Calculated properties

Rb₄PI (space group R-3m, #166) by HSE -> c33 11.30 GPa, c44 4.68 GPa, Poisson's ratio (Hill) 0.272, longitudinal wave speed cL in a polycrystal 2.325 km s⁻¹, polycrystalline transverse sound velocity 1.301 km s⁻¹, Debye temperature from elastic wave velocities 116.1 K
BaZnGa2Al (space group I-4m2) by GGA-PBEsol -> c33 93.26 GPa, c44 54.33 GPa, intraband plasma frequency ωp (isotropic average) 4.663 eV, free-carrier plasma energy in the ab plane 4.909 eV, Drude ħω_p (c-axis component) 4.127 eV, direction-averaged ρλ 17.23 10⁻¹⁶ Ω m²
GaW₂Si₃ (space group P4mm, #99) by GGA-PBEsol -> c33 443.7 GPa, c44 205.2 GPa, intraband plasma frequency ωp (isotropic average) 3.571 eV, free-carrier plasma energy in the ab plane 4.113 eV, Drude ħω_p (c-axis component) 2.101 eV, direction-averaged ρλ 18.54 10⁻¹⁶ Ω m²
TlGe2Sb (space group I-42d) by GGA-PBEsol -> c33 62.77 GPa, c44 26.72 GPa, Poisson's ratio (Hill) 0.297, longitudinal wave speed cL in a polycrystal 3.295 km s⁻¹, polycrystalline transverse sound velocity 1.769 km s⁻¹, Debye temperature from elastic wave velocities 189.7 K
LaBa₃N₄ (space group I4/mmm, #139) by GGA-PBEsol -> c33 193.3 GPa, c44 37.86 GPa, Poisson's ratio (Hill) 0.270, longitudinal wave speed cL in a polycrystal 4.499 km s⁻¹, polycrystalline transverse sound velocity 2.524 km s⁻¹, Debye temperature from elastic wave velocities 304.8 K
SrBaAsBr (space group R3m, #160) by GGA-PBEsol -> c33 52.07 GPa, c44 9.39 GPa, Poisson's ratio (Hill) 0.293, longitudinal wave speed cL in a polycrystal 3.156 km s⁻¹, polycrystalline transverse sound velocity 1.708 km s⁻¹, Debye temperature from elastic wave velocities 173.9 K
Al₃PtTi₂ (space group R-3m, #166) by HSE -> c33 331.6 GPa, c44 105.9 GPa, Poisson's ratio (Hill) 0.223, longitudinal wave speed cL in a polycrystal 6.601 km s⁻¹, polycrystalline transverse sound velocity 3.941 km s⁻¹, Debye temperature from elastic wave velocities 520.8 K
HgSiN₂ (space group I-42d, #122) by r²SCAN -> c33 247.8 GPa, c44 120.8 GPa, Poisson's ratio (Hill) 0.301, longitudinal wave speed cL in a polycrystal 5.903 km s⁻¹, polycrystalline transverse sound velocity 3.149 km s⁻¹, Debye temperature from elastic wave velocities 454.7 K
CuSrAsF (space group P4/nmm, #129) by HSEsol -> c33 82.37 GPa, c44 44.32 GPa, Poisson's ratio (Hill) 0.272, longitudinal wave speed cL in a polycrystal 4.541 km s⁻¹, polycrystalline transverse sound velocity 2.543 km s⁻¹, Debye temperature from elastic wave velocities 323.7 K
Ba2SrMn2O8 (space group R-3m) by HISS -> c33 166.9 GPa, c44 36.62 GPa, highest Γ-point phonon frequency of the simulation cell 924.0 cm⁻¹, largest local spin magnetic moment μ_spin 1.647 μB, Poisson's ratio (Hill) 0.314, longitudinal wave speed cL in a polycrystal 5.040 km s⁻¹
Ir₄Cu₃Ge₂ (space group P-3m1, #164) by GGA-PBEsol -> c33 366.2 GPa, c44 82.37 GPa, Poisson's ratio (Hill) 0.349, longitudinal wave speed cL in a polycrystal 4.821 km s⁻¹, polycrystalline transverse sound velocity 2.321 km s⁻¹, Debye temperature from elastic wave velocities 329.2 K
AgCu₃InMg (space group R3m, #160) by GGA-PBEsol -> c33 169.6 GPa, c44 33.57 GPa, Poisson's ratio (Hill) 0.343, longitudinal wave speed cL in a polycrystal 4.444 km s⁻¹, polycrystalline transverse sound velocity 2.173 km s⁻¹, Debye temperature from elastic wave velocities 293.0 K
LiAlS2 (space group P-4m2) by GAM -> c33 67.74 GPa, c44 25.08 GPa, Poisson's ratio (Hill) 0.281, longitudinal wave speed cL in a polycrystal 6.353 km s⁻¹, polycrystalline transverse sound velocity 3.509 km s⁻¹, Debye temperature from elastic wave velocities 429.7 K
CdCsAs (space group P4/nmm, #129) by GGA-PBEsol -> c33 23.37 GPa, c44 10.23 GPa, Poisson's ratio (Hill) 0.221, longitudinal wave speed cL in a polycrystal 2.606 km s⁻¹, polycrystalline transverse sound velocity 1.559 km s⁻¹, Debye temperature from elastic wave velocities 164.3 K
Cd₅Rb (space group P6/mmm, #191) by GGA-PBEsol -> c33 82.82 GPa, c44 15.46 GPa, intraband plasma frequency ωp (isotropic average) 5.459 eV, free-carrier plasma energy in the ab plane 4.229 eV, Drude ħω_p (c-axis component) 7.323 eV, direction-averaged ρλ 15.23 10⁻¹⁶ Ω m²
Sc₂Te (space group P4/nmm, #129) by HSE03 (remark: doubtful: it relaxed to a cell whose proportions differ from the given one's by over 8%) -> c33 14.82 GPa, c44 23.71 GPa, Poisson's ratio (Hill) 0.159, longitudinal wave speed cL in a polycrystal 3.692 km s⁻¹, polycrystalline transverse sound velocity 2.351 km s⁻¹, Debye temperature from elastic wave velocities 257.8 K
AlScO₃ (space group R32, #155) by GGA-PBEsol -> c33 320.7 GPa, c44 103.1 GPa, Poisson's ratio (Hill) 0.285, longitudinal wave speed cL in a polycrystal 9.413 km s⁻¹, polycrystalline transverse sound velocity 5.159 km s⁻¹, Debye temperature from elastic wave velocities 794.1 K; vs experiment: AlScO3 (Pnma): longitudinal speed of sound 9.25 km/s (polycrystal, bulk density 4.15 g/cm3); AlScO3 (perovskite, Pnma): transverse speed of sound 5.72 km/s (isotropic aggregate)
Pd₃Mo (space group P6₃/mmc, #194) by GGA-PBEsol -> c33 417.7 GPa, c44 73.22 GPa, Poisson's ratio (Hill) 0.325, longitudinal wave speed cL in a polycrystal 5.549 km s⁻¹, polycrystalline transverse sound velocity 2.825 km s⁻¹, Debye temperature from elastic wave velocities 385.9 K
HfGeO₄ (space group I4₁/amd, #141) by r²SCAN -> c33 470.7 GPa, c44 98.78 GPa, Poisson's ratio (Hill) 0.310, longitudinal wave speed cL in a polycrystal 6.869 km s⁻¹, polycrystalline transverse sound velocity 3.602 km s⁻¹, Debye temperature from elastic wave velocities 531.0 K
Ti3S3Se2Te (space group P3m1) by rVV10 -> c33 45.83 GPa, c44 11.36 GPa, Poisson's ratio (Hill) 0.257
Ru₃MoGe₂ (space group P4/mmm, #123) by LDA -> c33 414.3 GPa, c44 104.7 GPa, Poisson's ratio (Hill) 0.320, longitudinal wave speed cL in a polycrystal 6.271 km s⁻¹, polycrystalline transverse sound velocity 3.226 km s⁻¹, Debye temperature from elastic wave velocities 450.9 K
PtTa₇ (space group I4/mmm, #139) by HSE -> c33 305.3 GPa, c44 98.28 GPa, Poisson's ratio (Hill) 0.331, longitudinal wave speed cL in a polycrystal 4.402 km s⁻¹, polycrystalline transverse sound velocity 2.214 km s⁻¹, Debye temperature from elastic wave velocities 284.7 K
Al₃MgCa₂ (space group R-3m, #166) by HSE -> c33 109.5 GPa, c44 35.69 GPa, Poisson's ratio (Hill) 0.202, longitudinal wave speed cL in a polycrystal 6.613 km s⁻¹, polycrystalline transverse sound velocity 4.042 km s⁻¹, Debye temperature from elastic wave velocities 467.9 K
YTaAs (space group I4/mmm) by GGA-PBEsol -> c33 230.2 GPa, c44 72.25 GPa, Poisson's ratio (Hill) 0.275
Mo₃Ta₂ (space group I4/mmm, #139) by GGA-PBEsol -> c33 439.8 GPa, c44 86.71 GPa, intraband plasma frequency ωp (isotropic average) 7.241 eV, free-carrier plasma energy in the ab plane 7.507 eV, Drude ħω_p (c-axis component) 6.678 eV, direction-averaged ρλ 7.586 10⁻¹⁶ Ω m²
GdSH (space group P63/mmc) by GGA-PBEsol -> c33 170.5 GPa, c44 71.72 GPa, largest local spin magnetic moment μ_spin 6.736 μB, Poisson's ratio (Hill) 0.201, longitudinal wave speed cL in a polycrystal 5.210 km s⁻¹, polycrystalline transverse sound velocity 3.188 km s⁻¹
AlIn₂La (space group P4/mmm, #123) by HSE12s -> c33 102.5 GPa, c44 36.74 GPa, Poisson's ratio (Hill) 0.237, longitudinal wave speed cL in a polycrystal 4.057 km s⁻¹, polycrystalline transverse sound velocity 2.381 km s⁻¹, Debye temperature from elastic wave velocities 267.2 K
TlSiS₃ (space group P-31m, #162) by LDA -> c33 39.23 GPa, c44 7.25 GPa, Poisson's ratio (Hill) 0.299
YInSc₂N₄ (space group R3m, #160) by GGA-PBEsol -> c33 366.6 GPa, c44 101.5 GPa, Poisson's ratio (Hill) 0.245, longitudinal wave speed cL in a polycrystal 7.676 km s⁻¹, polycrystalline transverse sound velocity 4.462 km s⁻¹, Debye temperature from elastic wave velocities 639.0 K
Ag₄Nb (space group I4/m, #87) by GGA-PBEsol -> c33 174.6 GPa, c44 56.00 GPa, highest Γ-point phonon frequency of the simulation cell 186.3 cm⁻¹, Poisson's ratio (Hill) 0.378, longitudinal wave speed cL in a polycrystal 4.304 km s⁻¹, polycrystalline transverse sound velocity 1.903 km s⁻¹
MoVSi₂C₄ (space group P3m1, #156) by HSE -> c33 457.4 GPa, c44 44.00 GPa, Poisson's ratio (Hill) 0.360, longitudinal wave speed cL in a polycrystal 8.384 km s⁻¹, polycrystalline transverse sound velocity 3.920 km s⁻¹, Debye temperature from elastic wave velocities 591.1 K
rhombohedral perovskite AlBiO₃ by GGA-PBEsol -> c33 232.8 GPa, c44 71.80 GPa, Poisson's ratio (Hill) 0.257, longitudinal wave speed cL in a polycrystal 5.407 km s⁻¹, polycrystalline transverse sound velocity 3.092 km s⁻¹, Debye temperature from elastic wave velocities 459.9 K